[DFT-LDA] ZrTi6N7 in R-3m, at 20 GPa: density of states within about 0.4 eV of the Fermi level = 0.381 states/eV per atom
[GGA-PBEsol] ordered CuS0.5Se0.5 in P3m1, #156, biaxial ε_∥ = -3%, (100) plane: density of states within about 0.4 eV of the Fermi level = 0.335 states/eV per atom, energy relative to the unstrained cell = 9.222 meV/atom, mean in-plane stress, positive in tension = -2.803 GPa
[GGA-PBEsol] NbVN2 in P-6, #174, biaxial ε_∥ = +1.5%, (0001) plane: density of states within about 0.4 eV of the Fermi level = 0.195 states/eV per atom, energy relative to the unstrained cell = 10.20 meV/atom, mean in-plane stress, positive in tension = 11.05 GPa
[DFT-LDA] ordered Si1.5Ge0.5C in P3m1, #156, under 1.5 GPa: density of states within about 0.4 eV of the Fermi level = 0.242 states/eV per atom
[GGA-PBE] RuCo2PdSi8 in P4/mmm, #123: density of states within about 0.4 eV of the Fermi level = 0.328 states/eV per atom
[LDA (VWN)] Nb2WVO8 in Pmmm, #47: density of states within about 0.4 eV of the Fermi level = 0.523 states/eV per atom, spin polarisation near the Fermi level = 21.64 %, largest spin moment on one atom = 1.522 μB
[GGA-PBE] ordered WTiS0.5Te3.5 in Cm, #8: density of states within about 0.4 eV of the Fermi level = 0.711 states/eV per atom
[GGA-PBEsol] GeSiCSn in P3m1: density of states within about 0.4 eV of the Fermi level = 0.192 states/eV per atom